Simulation summary

| Formula | Space group | System | Functional | Remark | Result |
|---|---|---|---|---|---|
| yttrium scandate | P63cm | O vacancy, 6c site (0.36, 0, 0.44) | r²SCAN with HSE06 band edges | further charges may be stable | unpaired electron number in the q = +2 state 0.00; unpaired electron number in the q = +1 state 1; unpaired electron number in the q = 0 state 0.00 |
| ZnAu2F8 | P21/c | In on Zn's site | r²SCAN with HSE06 band edges | - | unpaired electron number in the q = +1 state 0.00; unpaired electron number in the q = 0 state 1 |
| Ca6HfO8 | Fm-3m | Nb at the Hf position | r²SCAN with HSE06 band edges | - | unpaired electron number in the q = +1 state 0.00; unpaired electron number in the q = 0 state 1; unpaired electron number in the q = -1 state 2; unpaired electron number in the q = -2 state 3 |
| AgIn2SbTe2 | Cmc21 | Sn on In's site | r²SCAN+rVV10 with HSE06 band edges | - | unpaired electron number in the q = +1 state 0.00; unpaired electron number in the q = 0 state 1; unpaired electron number in the q = -1 state 0.00 |
| gallium iodate | P63 | Zn at the Ga position | r²SCAN with HSE06 band edges | further charges may be stable | unpaired electron number in the q = +3 state 0.00; unpaired electron number in the q = +2 state 1; unpaired electron number in the q = 0 state 1; unpaired electron number in the q = -1 state 0.00 |